DFT results

rMS-RPBEl run on tetragonal Rb2VCl2Br4 (No. 139), spins parallel finished: volume = 38 Å³ per atom
DFT (r2SCAN) run on tetragonal TiRuPtAl (No. 119) finished: energy of formation = -1.0 eV per atom
PET-OMat-S (machine-learned potential) run on orthorhombic CoNiAl3 (No. 44), +0.5% biaxial strain in the (100) plane finished: energy relative to the unstrained cell = 0.500 meV/atom, mean in-plane stress, positive in tension = 1.154 GPa
MEAM (force field) run on δ-Pd2Al3 (No. 164), +2% uniaxial strain along [1-100], other dimensions held finished: energy relative to the unstrained cell = 2.879 meV/atom, uniaxial stress, positive in tension = 3.054 GPa
rVV10 run on trigonal WMo2TiSe8 (No. 156) finished: density of states within about 0.4 eV of the Fermi level = 0.198 states/eV per atom, shear modulus (Hill average) = 26.70 GPa, Young's modulus (Hill average) = 67.56 GPa, elastic constant C11 = 149.6 GPa, elastic constant C12 = 43.44 GPa, elastic constant C13 = 13.78 GPa
rev-vdW-DF2 run on monoclinic C2H2Cl4 (No. 14) (remark: doubtful: it includes the strain energy of another functional's geometry) finished: energy of formation = -0.3 eV per atom
hybrid DFT (HSE06) run on tetragonal MgScZn (No. 129) finished: density of states within about 0.2 eV of the Fermi level = 0.550 states/eV per atom
r2SCAN+D3(BJ) run on ScAsSeTe2 (R-3m) (remark: doubtful: the gap is so narrow that the bands may be crossed or inverted) finished: computed smallest direct gap = 0.609 eV